First-principles data

Ge3Hf3N8 (space group No. 174)
functional: PET-OMAD-S+D3(BJ) (machine-learned potential)
lowest optical phonon at the zone centre (negative if imaginary): 50.70 cm⁻¹